* AgAuLi₂S₄Zr in I222, No. 23: DFT-PBEsol volume 21.4 Å³/atom
* C₃Nb₄ in C2/m, No. 12: PET-MAD-S 1.6 (machine-learned potential) formation energy -0.67 eV/atom
* Ge₂Sc in Cmcm, No. 63: PET-OMAD-S (machine-learned potential) lowest optical phonon at the zone centre (negative if imaginary) 80.53 cm⁻¹
* I₂OS in P2₁/m, No. 11: r2SCAN+D3(BJ)-ATM volume 31.2 Å³/atom
* AgAlCd₂Te₄ in I4̄2m, No. 121, under biaxial strain of -1.5% in the (001) plane: PET-OMAD-S (machine-learned potential) energy relative to the unstrained cell 2.110 meV/atom, mean in-plane stress, positive in tension -0.711 GPa
* ordered Sr₀.₅Ca₀.₅O in I4₁/amd, No. 141, +3% strain along the [110] axis, no transverse cell relaxation: r2SCAN+D3(BJ)-ATM energy relative to the unstrained cell 7.890 meV/atom, uniaxial stress, positive in tension 5.336 GPa
* GeSi3 in Cmcm, -1.5% biaxial strain in the (001) plane: hybrid DFT (HSE06) calculated smallest direct gap 0.981 eV
* B₁₂CSi in R3m, No. 160: rSCAN (remark: doubtful: it includes the strain energy of another functional's geometry) formation energy -0.01 eV/atom
* 2H-NbSe₂: RPA@PBEsol (remark: doubtful: it includes the strain energy of another functional's geometry) formation energy -0.94 eV/atom
* AlNbPt₂ in P4/mmm, No. 123: hybrid DFT (HSE06) volume 15.1 Å³/atom
* AlCTa₃ in Cmcm, No. 63: r2SCAN+SOC (remark: doubtful: it includes the strain energy of another functional's geometry) formation energy -0.55 eV/atom
* CuGa₂LaZn in I4̄m2, No. 119: HSEsol volume 18.6 Å³/atom
* Sn2Ge3S2Te3 in Cm, +0.5% uniaxial strain along [100]: DD-r2SCANH calculated band gap 0.75 eV
* CaGeIn in P6₃/mmc, No. 194: DFT-PBEsol formation energy -0.38 eV/atom
* LiN₃ in R3̄m, No. 166: hybrid DFT (HSE06) volume 11.2 Å³/atom
* CaInLiY in F4̄3m, No. 216: HSE12s+SOC elastic constant C44 39.39 GPa, Poisson's ratio (Hill average) 0.201, longitudinal speed of sound in a polycrystal 4.532 km/s, transverse speed of sound in a polycrystal 2.774 km/s, elastic Debye temperature 302.7 K
* HgZn3S3Te in P3m1: DFT-PBEsol volume 22.8 Å³/atom
* N₃WZr₂ in C2/m, No. 12: DFT (r2SCAN) volume 11.3 Å³/atom
* AgCl₄MgRb in I4mm, No. 107: DFT-PBEsol formation energy -1.39 eV/atom
* CRb in Immm, No. 71: WC formation energy 0.29 eV/atom
* Br₂Cl₃IK₂S in Fmm2, No. 42: TASK calculated smallest direct gap 2.208 eV
* CdPbSe₄Sn₂ in P2/m, No. 10, uniaxial strain ε = -1.5% along [100]: PET-MAD-S 1.6 (machine-learned potential) energy relative to the unstrained cell 0.987 meV/atom, uniaxial stress, positive in tension -0.782 GPa
* S₂Se₃Sr₆Te in C2/m, No. 12, using the Ba₆Se₃TeS₂ cell parameters: hybrid DFT (HSE06) mean distance to the nearest neighbour 3.207 Å, mean distance from the Sr site to its 6 nearest neighbours 3.318 Å
* YNbO4 in P2/c: DFT (LDA) (remark: doubtful: it includes the strain energy of another functional's geometry) formation energy -3.56 eV/atom
* Al₅As₂InP₄ in P3m1, No. 156: hybrid DFT (HSE06) calculated smallest direct gap 2.147 eV
* Föppl-structure LiO, (112̄0) in-plane biaxial strain of +2%, no out-of-plane cell relaxation: DFT (r2SCAN) energy relative to the unstrained cell 3.751 meV/atom, mean in-plane stress, positive in tension 3.586 GPa
* CuGe₂La₂Pd in P6̄m2, No. 187, uniaxial strain ε = +0.8% along [11̄00]: hybrid DFT (HSE06) volume 22.8 Å³/atom
* GeSi₂ in P3̄m1, No. 164, under an applied pressure of 0.5 GPa: MS1 calculated smallest direct gap 1.873 eV
* ordered CdSe₀.₂₅Te₀.₇₅ in I4̄2m, No. 121: DFT (r2SCAN) (remark: doubtful) mean electronic relative permittivity 7.344, long-wavelength refractive index (mean over directions) 2.710
* Ti2ZnSn in P4/mmm: hybrid DFT (HSE06) density of states within about 0.2 eV of the Fermi level 0.644 states/eV per atom, mean Fermi velocity 3.654 10⁵ m/s, shear modulus (Hill average) 52.13 GPa, Young's modulus (Hill average) 135.2 GPa, elastic constant C11 195.3 GPa, elastic constant C12 75.47 GPa
* ordered AlAs₀.₂Sb₀.₈ in I4̄, No. 82: DFT (r2SCAN) (remark: doubtful) electron effective mass 0.36 m_e
* Nb₅Sn in P2/m, No. 10: hybrid DFT (HSE06) density of states within about 0.4 eV of the Fermi level 0.633 states/eV per atom